Simulation summary

[PBEsol] HgMg3Se4 [Amm2] (remark: doubtful): mean electronic relative permittivity = 6.453, long-wavelength refractive index (mean over directions) = 2.540
[AK13] tetragonal LiCsO [P4/nmm, no. 129]: mean electronic relative permittivity = 3.377, long-wavelength refractive index (mean over directions) = 1.838